DFT results

ωB97M-V//r2SCAN+rVV10 with a CCSD(T) cluster correction gives the etch step (*O)3SiF + CF3(g) → (*O)2SiF• + *OCF3 (CF3• breaking the Si-O back bond, from the O side) on (101) surface of α-cristobalite SiO₂ with 4.9 F/nm² (lateral cell area of 1.63 nm²) (remark: this method missed its lab check on barriers; other bonds change too; semilocal DFT tends to lower or remove radicals' barriers) a barrier height for the reverse reaction of 2.75 eV. RPBE//r2SCAN+rVV10 predicts that the etch step (*Si)2GeF2 + F(g) → (*Si)GeF3 + *Si• (F• breaking the Ge-Si back bond, from the Ge side; once the site has reacted with 1 F2) on Si₀.₅Ge₀.₅(100) 2×1 with a single F bonded to each dimer atom (site with one Ge atom initially bonded to two F (1.72, 1.77 Å) and two Si (2.39, 2.40 Å), 1.22 nm² surface cell) (remark: r2SCAN+rVV10 missed its lab check on barriers; a barrierless path may exist; a lower path may exist; one random arrangement of the alloy; semilocal DFT tends to lower or remove radicals' barriers; the etchant has already bound at the start; the path was followed in a higher electronic state; the saddle covers only part of the step; the saddle may be that of another motion) has a barrier height for the reverse reaction of 0.50 eV. rev-vdW-DF2//r2SCAN+rVV10 predicts that the etch step *MoF2 + *F → MoF3(g) (the Mo is an adatom, and takes F from the terrace) on Mo(110) with 0.9×10¹⁴ cm⁻² F adsorbed on the terrace (lateral cell area of 1.12 nm²) (remark: not checked against measurements; a structure isn't fully relaxed; its electronic state is in doubt) has an activation energy of the reverse reaction, measured from the adsorbed products of 0.03 eV. HSE06 gives a Si dangling bond (backed by three O) near the interface of SiO2 on Si(001) (model 3) (3.6 Å into the amorphous SiO2 from interface 2, total charge 0, reaction: Si• + NH3 → Si-NH2 + H) (remark: one path at one site in one model; the bonds that change differ from those named; the products have a lower arrangement; not checked against measurements) a backward barrier of 0.41 eV. HSE06-D3(BJ)//r2SCAN+rVV10 gives the reaction AsH2* + H* → AsH* + H2(g) (elimination from an adsorbed fragment; the group's H leaves with the other site's H) at neighbouring atoms of two dimers in one row (Si-AsH2 and Si-H) on otherwise H-terminated Si(001)-(2×1) (2.36 nm² slab cell) (remark: not checked against measurements; a spin crossing wasn't calculated; its electronic state is in doubt; the path's product lies well above the lowest; the saddle may be that of another motion) a reverse reaction barrier relative to the adsorbed product state of 0.04 eV. r2SCAN+rVV10 predicts that Si dangling-bond defect backed by Ge, O and Si, one each, near the interface of HfO₂/SiO₂ on Si₀.₇₅Ge₀.₂₅(001) strained to Si (0.6 Å into the Si0.75Ge0.25 from interface 1, the upper (001) face of Si0.75Ge0.25 against SiO2, total charge 0, reaction: Si• + HF → Si-F + H) (remark: one path at one site in one model; the released atom ends up bonded, not free; not checked against measurements) has a backward barrier of 1.83 eV. rev-vdW-DF2//r2SCAN+rVV10 gives the reaction Si2H6(g) → SiH3* + SiH3* (dissociative adsorption; SiH3 goes to the C atom and SiH3 to the Si atom) at an atom of a step's edge and a top atom bonded to it (bare Si and bare C) on otherwise H-passivated 4H-SiC(000-1) surface with bilayer-high steps (2.62 nm² slab cell) (remark: r2SCAN+rVV10 missed its lab check on barriers; other bonds change too; the product isn't quite the equation's) a reverse activation barrier Ea(rev) of 0.95 eV. HSE06 gives oxygen vacancy near the a-Al₂O₃/a-InGaZn₄O₇ interface (6.7 Å into the amorphous InGaZn4O7 from interface 2, total charge 0, reaction: the O vacancy + H2 → 2 H on its cations) (remark: one path at one site in one model; the products have a lower arrangement; not checked against measurements) a backward barrier of 0.97 eV and a ΔE_rxn of -0.15 eV. r2SCAN+rVV10 predicts that oxygen vacancy near the a-HfO₂/a-Al₂O₃ interface (0.9 Å into the amorphous Al2O3 from interface 1, total charge 0, reaction: the O vacancy + H2 → 2 H on its cations) (remark: one path at one site in one model; the products have a lower arrangement; not checked against measurements) has a backward barrier of 1.22 eV and a ΔE_rxn of -1.07 eV. ωB97M-V//r2SCAN+rVV10 predicts that the etch step *AsH2 + *AsH → *As + AsH3(g) (AsH3 forming from AsH2 and a neighbouring AsH; once the site has reacted with 3 HF) on bare In0.5Ga0.5As(110) (1.46 nm² cell) (remark: not checked against measurements; a higher saddle may lie on the way; the alloy is an ordered stand-in; the initial surface may have a lower form; the saddle covers only a later part of the step; the saddle covers only part of the step) has an activation energy of the reverse reaction, measured from the adsorbed products of 0.46 eV. HISS predicts that oxygen vacancy near the a-Al₂O₃/a-InGaZnO₄ interface (1.6 Å into the amorphous InGaZnO4 from interface 2, total charge +2, reaction: H in the O vacancy + H on a nearby anion → the vacancy + H2) (remark: one path at one site in one model; the products have a lower arrangement; not checked against measurements) has a backward barrier of 0.31 eV. r²SCAN gives a Ge dangling bond back-bonded to three Ge atoms near the GeO₂/Ge(001) interface (1.5 Å into the Ge from interface 2, total charge +1, reaction: Ge-H + H on an anion → bare Ge + H2) (remark: one path at one site in one model; not checked against measurements) a backward barrier of 0.11 eV. LC-ωPBE predicts that a Si dangling bond back-bonded to three O atoms near the interface of SiO₂ on Si₀.₇₅Ge₀.₂₅(001) strained to Si (3.6 Å into the amorphous SiO2 from interface 2, total charge 0, reaction: Si• + H2 → Si-H + H) (remark: one path at one site in one model; the products have a lower arrangement; the same calculation in HSE06 missed its lab check) has a backward barrier of 0.27 eV and a ΔE_rxn of 0.27 eV. RPBE//r2SCAN+rVV10 predicts that the etch step *AlCl + *OH + HCl(g) → *AlCl-Cl + H2O(g) (HCl turning OH into H2O) on chlorinated α-Al2O3(0001), with 5.1 terminal Cl and 5.1 bridging OH per nm² (lateral cell area of 1.37 nm²) (remark: not checked against measurements; the product is barely a minimum) has an activation energy of the reverse reaction, measured from the adsorbed products of 0.01 eV. r²SCAN predicts that a threefold-coordinated N with a dangling bond (bonded to three Ga) near the Al₂O₃/Al₀.₂₅Ga₀.₇₅N(0001) interface (1.0 Å into the Al0.25Ga0.75N from interface 2, the N face, (000-1), of Al0.25Ga0.75N against Al2O3, total charge 0, reaction: N• + H2 → N-H + H) (remark: one path at one site in one model; a doubtful saddle; no saddle lies above both ends; not checked against measurements) has a backward barrier of 0.51 eV. r²SCAN predicts that a near-interface Ga dangling bond with three N back-bonds at SiO₂ on both polar faces of GaN (0.7 Å into the GaN from interface 1, the Ga face, (0001), of GaN against SiO2, total charge 0, reaction: Ga-H + H2O → Ga-OH + H2) (remark: one path at one site in one model; an end point may not be fully relaxed; more than one step, with one saddle converged; the path dips below its end; not checked against measurements) has a backward barrier of 0.48 eV.